First-principles data

Compound & Space group & Case & Method & Remark & Result \\
\hline
tetragonal Nb₂Si₂V(101) surface & P4/mbm, no. 127 & thickness t = 12.4 Å & rev-vdW-DF2 & - & electronic density of states near the Fermi level (within about 0.2 eV) 0.698 states/eV per atom \\
rhombohedral CGePb₂ & R3m, no. 160 & - & DFT-r2SCAN & - & electronic density of states near the Fermi level (within about 0.2 eV) 0.225 states/eV per atom; mean Fermi speed 5.654 10⁵ m/s \\
tetragonal CoFe₂MnPt₂(110) surface & P4mm, no. 99 & thickness t = 5.6 Å & DFT (LDA) & - & electronic density of states near the Fermi level (within about 0.2 eV) 1.391 states/eV per atom; electron spin polarization in an energy window around EF -21.91 %; maximum spin magnetic moment on a single atom 3.548 μB \\
Zr8Cu & I4/mmm & - & r²SCAN+D3(BJ) & - & electronic density of states near the Fermi level (within about 0.2 eV) 1.219 states/eV per atom \\
Hf6NO & R-3 & (11-20) surface, 11.0 Å film & DFT-PBEsol & - & electronic density of states near the Fermi level (within about 0.2 eV) 0.768 states/eV per atom \\
rhombohedral KS₂Ti & R3m, no. 160 & - & OFR2 & - & electronic density of states near the Fermi level (within about 0.2 eV) 0.751 states/eV per atom; mean Fermi speed 2.613 10⁵ m/s \\
rhombohedral CNb₂Sb(112̄0) surface & R3̄m, no. 166 & thickness t = 6.5 Å & MS-PBEl & - & electronic density of states near the Fermi level (within about 0.2 eV) 0.798 states/eV per atom \\
tetragonal InLu₂Ni₂(100) surface & P4/mbm, no. 127 & thickness t = 3.6 Å & optB88-vdW & - & electronic density of states near the Fermi level (within about 0.2 eV) 0.661 states/eV per atom \\
RhCu2Al3 & P-3m1 & - & DFT-HSE06 & - & electronic density of states near the Fermi level (within about 0.2 eV) 0.181 states/eV per atom \\
trigonal C₃CrMoW(112̄0) surface & P3m1, no. 156 & thickness t = 4.3 Å & r²SCAN+rVV10 & - & electronic density of states near the Fermi level (within about 0.2 eV) 0.690 states/eV per atom \\
LaPd₄Sn₆ & - & (001)-oriented film, ca. 10 Å thick, in the ordered crystal's own setting & DFT-HSE06 & doubtful & electronic density of states near the Fermi level (within about 0.2 eV) 0.282 states/eV per atom \\
gold & - & - & DFT-PBEsol & - & electronic density of states near the Fermi level (within about 0.2 eV) 0.284 states/eV per atom; mean Fermi speed 13.37 10⁵ m/s \\
rhombohedral hafnium indium carbide(112̄0) surface & R3m, no. 160 & thickness t = 6.6 Å & DFT-PBEsol & - & electronic density of states near the Fermi level (within about 0.2 eV) 0.734 states/eV per atom \\
Sc3Ru2Ir & P-3m1 & (10-10) surface, 3.9 Å film & DFT-r2SCAN & - & electronic density of states near the Fermi level (within about 0.2 eV) 0.675 states/eV per atom \\
cubic AgAuMgTi(110) surface & F4̄3m, no. 216 & thickness t = 11.4 Å & DFT-PBEsol & - & electronic density of states near the Fermi level (within about 0.2 eV) 0.700 states/eV per atom \\
hexagonal PoTi(101̄0) surface & P6₃/mmc, no. 194 & thickness t = 12.9 Å & MS1 & - & electronic density of states near the Fermi level (within about 0.2 eV) 0.851 states/eV per atom \\
rhombohedral IrSnSrZn & R3m, no. 160 & - & r²SCAN+SOC & - & electronic density of states near the Fermi level (within about 0.2 eV) 0.303 states/eV per atom; mean Fermi speed 5.775 10⁵ m/s \\
W2N3 & P63/mmc & sheet, 1 layer & HSE12s & - & electronic density of states near the Fermi level (within about 0.2 eV) 0.289 states/eV per atom \\
tetragonal CaCuRuSi₂(100) surface & I4̄m2, no. 119 & thickness t = 11.9 Å & DFT-r2SCAN & - & electronic density of states near the Fermi level (within about 0.2 eV) 0.480 states/eV per atom \\
orthorhombic As₂B₂GaSb(100) surface & Imm2, no. 44 & thickness t = 5.3 Å & DFT-PBEsol & - & electronic density of states near the Fermi level (within about 0.2 eV) 0.195 states/eV per atom \\
rhombohedral CaGaRhSr(112̄0) surface & R3m, no. 160 & thickness t = 6.4 Å & DFT-HSE06 & - & electronic density of states near the Fermi level (within about 0.2 eV) 0.680 states/eV per atom \\
Mg2YPd & Cmcm & (001) surface, 12.4 Å film & DFT-r2SCAN & - & electronic density of states near the Fermi level (within about 0.2 eV) 0.463 states/eV per atom \\
monoclinic GeMnSe₄ & P2/m, no. 10 & - & TASK & - & electronic density of states near the Fermi level (within about 0.2 eV) 0.197 states/eV per atom; electron spin polarization in an energy window around EF 55.18 %; maximum spin magnetic moment on a single atom 3.618 μB \\
Au6Ag5In & Immm & (001) surface, 12.2 Å film & DFT-r2SCAN & doubtful & electronic density of states near the Fermi level (within about 0.2 eV) 0.327 states/eV per atom \\